Calculated properties

PET-OMat-S+D3(BJ) (machine-learned potential) run on ThCdNAs (space group R3̄m), P at the N position, 1 in 8 finished: substitution energy = 2.2 eV